Simulation summary

crystal, space group, observed, method, K0 [GPa]
Rh2PtAl, "P4/mmm, tetragonal", -, DFT-PBEsol, 248
RbKZn2P2, "P-3m1, trigonal", -, DFT-PBEsol, 40
tellurium (Te), "Pm-3m, cubic", "Te (trigonal, P3121): bulk modulus 22 GPa", DFT-PBEsol, 58
Cd2Hg2S3Te, "Pc, monoclinic", -, Stillinger-Weber (force field), 58